SevenNet-l3i5 (machine-learned potential) run on CaMnSe3 [I4/m, tetragonal] (remark: not the ground state; doubtful: it relaxed to a cell whose proportions differ from the given one's by over 8%; without LO-TO splitting) finished: ω_max(Γ) = 266 cm^-1
DFT-PBEsol run on WReO6 [P4/mmm, tetragonal] finished: a-axis lattice constant = 5.345 Å, c = 3.778 Å, density = 7.169 g/cm^3, mean distance to the closest neighbouring atom = 1.876 Å, smallest first-neighbour distance of oxygen = 1.868 Å, longest O bond length in the first coordination shell = 1.911 Å
DFT-PBEsol run on Fe3Co2Ni [Cmmm, orthorhombic] finished: magnetization M = 2.01 Bohr magnetons per atom
PBE0@PBE run on HgZn3Se2Te2 [Pmm2, orthorhombic], +1.5% uniaxial strain along [100] finished: calculated direct band gap = 1.966 eV
PET-OMAD-S (machine-learned potential) run on Sc2AlN3 [C2/m, monoclinic] (remark: without LO-TO splitting) finished: ω_max(Γ) = 720 cm^-1
DFT-PBE run on SnSi4C5 [P3m1], -2.4% biaxial strain in the (0001) plane finished: calculated direct band gap = 2.066 eV
DFT-PBEsol run on InGa3P4 [R3m] finished: a-axis lattice constant = 3.919 Å, c = 38.55 Å, density = 4.352 g/cm^3, mean distance to the closest neighbouring atom = 2.371 Å, smallest first-neighbour distance of gallium = 2.342 Å, longest Ga bond length in the first coordination shell = 2.386 Å
DFT-PBE run on In2YAlN4 [P3m1, trigonal] finished: density = 5.461 g/cm^3, mean distance to the closest neighbouring atom = 2.085 Å, a-axis lattice constant = 3.530 Å, c = 11.31 Å, mean distance between the yttrium site and the 4 closest atoms = 2.210 Å
DFT-PBEsol run on cubic pyrochlore Pb2Nb2O7, -2.4% biaxial strain in the (001) plane finished: ΔE vs. the undeformed cell = 13.68 meV/atom, avg. in-plane stress (+ = tension) = -6.628 GPa
DFT (r2SCAN) run on Ta3Al5 [Pmmm, orthorhombic], +2.4% biaxial strain in the (010) plane finished: electronic density of states near the Fermi level (within about 0.2 eV) = 0.428 states/eV per atom, ΔE vs. the undeformed cell = 13.30 meV/atom, avg. in-plane stress (+ = tension) = 5.465 GPa
CHGNet 0.3.0 (machine-learned potential) run on Ir2WTiO8 [Pm] (remark: without LO-TO splitting) finished: ω_max(Γ) = 678 cm^-1
DFT-PBEsol run on Ti2SSe3, isolated sheet, +1.5% uniaxial strain in its plane, at right angles to a shortest lattice vector finished: work function = 5.40 eV
r2SCAN+D3(BJ) run on CdMgSn2O6 [R3, rhombohedral] finished: calculated direct band gap = 2.280 eV
DFT-PBE run on calcium titanate [P4mm, tetragonal] finished: enthalpy of formation = -3.12 eV atom⁻¹ [observed: CaTiO3 (perovskite, Pnma): formation enthalpy = -1660.8 kJ/mol (298 K)]
MACE-MPA-0 (machine-learned potential) run on CdZnSSe [Pmm2, orthorhombic], +2.25% biaxial strain in the (100) plane, other dimensions held finished: frequency of the lowest Γ-point optical mode (negative values denote imaginary frequencies) = 59.07 cm^-1
DFT-PBE run on SnSi7 [Pm] finished: V/N = 22.1 Å^3/atom
PW91+U run on Sr2GaMnO5F [Pmmm, orthorhombic], +4.5% shear strain between [100] and [001] (remark: not the ground state) finished: maximum local spin moment = 3.015 μB
PET-OMat-S (machine-learned potential) run on BaMn2HfO6 [R3, rhombohedral] finished: frequency of the lowest Γ-point optical mode (negative values denote imaginary frequencies) = 117.0 cm^-1
DFT (r2SCAN) run on ScAg2 [I4/mmm], on the lattice of ScCu2 finished: electronic density of states near the Fermi level (within about 0.2 eV) = 0.299 states/eV per atom, average v_F = 6.052 10⁵ m/s
SevenNet-l3i5 (machine-learned potential) run on WMoAl10 [P312, trigonal] finished: Voigt–Reuss–Hill shear modulus = 34.10 GPa, aggregate Young's modulus Y (VRH) = 94.05 GPa, elastic constant C11 = 169.7 GPa, elastic constant C12 = 114.0 GPa, elastic constant C13 = 101.2 GPa, elastic constant C33 = 194.6 GPa
DFT-PBEsol run on zirconium diselenide, isolated sheet, on the lattice of SnSe2 finished: mean distance to the closest neighbouring atom = 2.687 Å, thickness between the outermost atoms = 3.098 Å, mean distance between the zirconium site and the 6 closest atoms = 2.687 Å
optB86b-vdW run on LaYAl2O6 [I-42m, tetragonal], -4.5% uniaxial strain along [001] finished: effective mass of electrons = 0.66 m_e
PET-MAD-S 1.6 (machine-learned potential) run on LiPTe2 [R3m, rhombohedral] finished: elastic constant C11 = 23.24 GPa, elastic constant C12 = 55.20 GPa, elastic constant C13 = 8.69 GPa, elastic constant C33 = 31.39 GPa, elastic constant C44 = 3.94 GPa
DFT-PBE run on Zr2CSi [Pmmn, orthorhombic], at 12 GPa finished: V/N = 15.1 Å^3/atom